DFT results

| Compound | Case | Functional | Remark | Result |
|---|---|---|---|---|
| β-Si3N4(10-10) with 4.5 NH2 and 4.5 NH per nm² | surface N atom (bonded to 2 H and Si, and to Hf of the adsorbate; donating an H bond to Cl, donating an H bond to N; level with the adsorbate-free surface's top heavy atom; one of 2 alike) beside intact adsorbed HfCl4, coverage 0.76 per nm² | PBEsol ΔSCF on r²SCAN+rVV10 geometries | its lab check passed, but had no case like this | N 1s core-level binding energy (CLBE, from the surface's pre-adsorption vacuum level, aligned to one measured peak) 402.71 eV; N 1s binding energy shift relative to the substrate peak 1.23 eV |
| α-cristobalite SiO2(101) with 4.9 NH2 per nm² | reaction NH2* + BuSH → SBu* + NH3 (BuSH = butanethiol), 1.63 nm² cell, gas at 10 Pa | transition-state theory on ωB97M-V//r²SCAN+rVV10 | r2SCAN+rVV10 missed its lab check on sticking probabilities; a higher saddle may lie on the way; the slab has a lower form; the surface is metastable, as it has a lower form | log10 of the site-normalised net rate (s⁻¹) at 150 °C, parallel reactions not considered -8.6; log10 of the site-normalised net rate (s⁻¹) at 250 °C, parallel reactions not considered -7.4; log10 of the site-normalised net rate (s⁻¹) at 350 °C, parallel reactions not considered -6.5; log10 of the site-normalised net rate (s⁻¹) at 450 °C, parallel reactions not considered -5.9 |
| free-standing brookite TiO2(100) slab with 6 cation layers | Miller indices referred to a 9.2 × 5.4 × 5.1 Å cell, 3 HF adsorbed per 28 Å² surface cell on each side | r²SCAN+rVV10 | not checked against measurements; some molecules are loosely bound and turn easily; sensitive to the arrangement of H | absolute difference in E_vac between the top and bottom surfaces 0.01 eV; ΔIP vs. bare film (bulk VBM reference, mean of both surfaces) -0.04 eV |
| vacuum-separated Hf0.5Zr0.5O2 (001) slab containing 6 cation planes and constructed from the tetragonal structure (space group P42/nmc) | indexed on a 3.6 × 3.6 × 5.2 Å cell, Hf and Zr in alternate planes, at +3% biaxial strain, bare, held to its symmetry | HSE06 on r²SCAN+rVV10 geometries | not checked against measurements | energy of the bulk counterpart under the same strain above the strain-free bulk P21/c phase 239.6 meV per cation |
| pristine Co(0001) | surface Co atom (bonded to H and 9 Co; level with the adsorbate-free surface's top heavy atom; one of 6 alike) beside reacted GeH4 (split into GeH (on Co) and 3 × H (on Co)), θ = 1.19 nm⁻² | PBEsol ΔSCF on r²SCAN+rVV10 geometries | its lab check passed, but had no case like this; its calibration, in a metal, may not carry over; other products may be lower; about the mean of a spin-split line | binding energy of the Co 2p3/2 photoemission line (zero at the Fermi level, calibrated using one measured line) 778.20 eV |
| Si–O bond-breaking reaction of water with SiF3-OSi(OH)3 (a cluster mimicking SiO2) promoted by H2PO4⁻(aq) | 3 additional explicit water molecules, 1 M etchant, associative mechanism | LC-ωPBE-D3(BJ)/SMD//B3LYP-D4 | this method missed its lab check; the vibrations don't confirm a saddle | G_rel of the 1st TS (forming Si–O bond, 25 °C, zero at separated reactants) 9.4 kJ/mol |
| free-standing (01-11) film of 6 cation layers cut from hexagonal (P-3m1) La2O3 | Miller indices referred to a 3.9 × 3.9 × 6.1 Å cell, 2×1 surface cell, 3 HCl adsorbed per 55 Å² cell on each surface | r²SCAN+rVV10 | not checked against measurements; sensitive to the arrangement of H | distance between cation planes 1 and 2, counting from the side with the higher vacuum potential 3.017 Å; distance between cation planes 2 and 3, counting from the side with the higher vacuum potential 3.019 Å; distance between cation planes 3 and 4, counting from the side with the higher vacuum potential 2.954 Å; distance between cation planes 4 and 5, counting from the side with the higher vacuum potential 3.018 Å; distance between cation planes 5 and 6, counting from the side with the higher vacuum potential 3.020 Å |
| a-HfO2 with a surface OH coverage of 6.7 per nm² | HfCl4 adsorbed on a full inhibitor layer of trimethoxy(phenyl)silane (bound by SiPh(OMe)3 + H* → SiC8H11O2* + CH4O; 2.5 per nm²), less one molecule per cell,, 1.19 nm² periodic slab, gas held at 10 Pa | transition-state theory on HSE06-D3(BJ)//r²SCAN+rVV10 | not checked against measurements; one patch of a glass that a learned potential made; the reference layer relaxed to a lower form; with estimated vibrations | log10(equilibrium coverage) of the molecularly adsorbed species at 250 °C, as a fraction of sites and with reactions neglected 0.0 |
| 2H-MoS2 (P63/mmc) with Re on 12.5% of the Mo sites (2.3×10²¹ cm⁻³) | bulk layered crystal, periodic array of neutral dopants, at the undoped r2SCAN+rVV10 lattice, no spin-orbit coupling | LAK on r²SCAN+rVV10 geometries | the same calculation in HSE06 missed its lab check | optical effective mass for E ∥ c (pure host, rigid bands, equal electron count) 1.21 m0; in-plane (⊥ c) electron optical mass for the rigid-band host at equal carrier concentration 0.729 m0 |
| bare, unpassivated (0001) surface of the α polymorph of Al2O3 | surface O atom (bonded to 5 Al; 2.1 Å below the adsorbate-free surface's top heavy atom; one of 3 alike) beside the adsorbed product of the step SiMe3Cl → SiMe3* + Cl*, θ = 0.73 nm⁻² | PBEsol ΔSCF on r²SCAN+rVV10 geometries | its lab check passed, but had no case like this; the product may have lower forms | O 1s core-level binding energy (CLBE, from the surface's pre-adsorption vacuum level, aligned to one measured peak) 535.96 eV; O 1s binding energy shift relative to the substrate peak 0.50 eV |
| (10-10) surface of AlN with one NH2 bonded to each outermost aluminum atom and one H to each outermost nitrogen atom | etch step *Al + *NH2 + HBr(g) → *Al-Br + NH3(g) (HBr turning NH2 into NH3), 0.93 nm² surface cell | HSE06-D3(BJ)//r²SCAN+rVV10 | not checked against measurements | net energy change from isolated reactants to isolated products -1.00 eV; ΔE on going from isolated reactants to isolated products at the preferred site among those tested -1.11 eV |
| gallium nitride (GaN) | vacancy-hydrogen pair (V(Ga)–H(i)), charge -1, C1 but nearly Cs symmetry, local vibrational mode: the highest of 4, mainly a stretch of N-H | r2SCAN meta-GGA | - | H→D isotope shift of the defect's harmonic vibrational frequency -882.8 1/cm; ν(H)/ν(D) (harmonic, H → D at the defect) 1.369; isotopic shift in harmonic frequency on replacing ¹⁴N with ¹⁵N at a site 1.03 Å from the defect's H -7.2 1/cm |